PBEsol + Landauer transport predicts that the Al-terminated θ-CuAl2(110) / 3 atomic planes of N-terminated rock-salt TiN(111) / Al-terminated θ-CuAl2(110) junction (bottom layer first, near-coincidence cell with 7, 19 and 7 surface unit cells, strain no more than 1.8%, twist angles between neighbouring crystals' close-packed directions θ$_1$ = 10°, θ$_2$ = 10°) (remark: the same calculation in r2SCAN missed its lab check on sharp joins of pure metals; an idealized interface; a layer is distorted or partly rebuilt; may not be converged; a lower structure may exist) has a specific resistance of 10.6 fΩ m², an average probability of electron reflection of 90.8 % and an area-normalized Landauer conductance of 0.08530 ×10¹⁵ S/m².
r²SCAN + Landauer transport gives the C40 VSi2(0001) / 4 atomic planes of hcp Ru(0001) / C40 VSi2(0001) junction (bottom-to-top order, commensurate at 1:3:1 surface unit cells, ≤2.2% strain, close-packed directions aligned) (remark: this method missed its lab check on sharp joins of pure metals; an idealized interface) a specific resistance of 4.11 fΩ m².
r²SCAN + Landauer transport predicts that the Σ13 (510)[001] symmetric tilt grain boundary in fcc Au (remark: this method missed its lab check) has a specific resistance of 0.166 fΩ m², an average probability of electron reflection of 12.8 % and an area-normalized Landauer conductance of 0.7675 ×10¹⁵ S/m².
PBEsol + Landauer transport predicts that hcp Zr (11$\bar{2}$6)[1$\bar{1}$00] symmetric tilt boundary (remark: the same calculation in r2SCAN missed its lab check; a lower structure may exist; may depend on the cell's size) has a specific resistance of 1.89 fΩ m², an average probability of electron reflection of 54.0 % and an area-normalized Landauer conductance of 0.2858 ×10¹⁵ S/m².